Calculated properties

## Ba2SrMgS4 (#10)
MACE-MPA-0 (machine-learned potential) results
volume: 28.1 Å³/atom

## Ba2AgIrS4 (#12), (1+1) SL
r²SCAN results
volume: 25.9 Å³/atom

## HfIrNiSi3 (R3m)
r²SCAN results
volume: 15.6 Å³/atom

## SrCaAu2Zn2 (#14), (2+2) SL
SevenNet-l3i5 (machine-learned potential) results
volume: 23.2 Å³/atom

## YTaS4 (P2/m)
rVV10 results
volume: 23.3 Å³/atom

## MoRuSi (#62)
HSE06 results
volume: 13.7 Å³/atom

## BaPtRuGe2 (#119)
PBEsol results
volume: 20.8 Å³/atom

## Ba2CuO3 (#71)
r²SCAN results
volume: 17.0 Å³/atom

## Zr2Ti2IrCu (#25), (2+2) SL
r2SCAN+SOC results
volume: 17.4 Å³/atom

## Mg2Ag3Hg (#164)
PBEsol results
volume: 17.8 Å³/atom

## SrRhNiBiSb (#28), (2+2) SL
PBEsol results
volume: 21.7 Å³/atom

## Ta3Nb3GaPt (#148), (2+2) SL
PBEsol results
volume: 16.9 Å³/atom